Simulation summary

We ran PET-OMat-S (machine-learned potential) on Zn$_{4}$Au$_{3}$Rh$_{2}$ (#164) and found that its incompressibility is 137 GPa.

When GaIn$_{2}$Al$_{5}$Sb$_{4}$As$_{4}$ (#1) is calculated with SevenNet-l3i5+D3(BJ) (machine-learned potential), the volume is 27 Å^3/atom.

We ran SevenNet-l3i5 (machine-learned potential) on neutral Pt on the Ni site (site 1 of 2) in NiPdPtFe (#38) (32-atom supercell, referenced to the pure elements) and found that its defect formation enthalpy ΔH$_{f}$ is 0.0 eV.

We ran HSE06 on Al on the Ga site in GaGd$_{3}$O (#21) (1 out of 6) and found that its M$_{tot}$ per cell is 0.077 Bohr magnetons and its maximum spin magnetic moment on a single atom is 7.092 Bohr magnetons.

We ran HSE12 on Ag$_{3}$Au$_{4}$La$_{2}$ (#69) and found that its electronic DOS in a window of about ±0.2 eV centered on the Fermi energy is 0.414 states/eV per atom.

When a neutral Fe vacancy (next to 2 Fe, 6 Ga and 3 Mo) in MoFeGa (P-62m) (27-atom cell) is calculated with AM05, the electronic DOS in a window of about ±0.4 eV centered on the Fermi energy is 0.686 states/eV per atom, the near-E$_{F}$ spin polarization is 0.48 %, the M$_{tot}$ per cell is 1.215 Bohr magnetons and the maximum spin magnetic moment on a single atom is 0.419 Bohr magnetons.

We ran LDA on neutral interstitial H in In$_{3}$Au$_{2}$PtY$_{3}$ (#157) (27-site supercell) and found that its electronic DOS in a window of about ±0.4 eV centered on the Fermi energy is 0.473 states/eV per atom.

We ran r²SCAN on a (001)-oriented film of ZrSc$_{2}$Mg$_{2}$ (film thickness ~11 Å, plane indexed on the ordered lattice, Hg replacing the outermost Mg atoms) and found that its work function is 3.9 eV.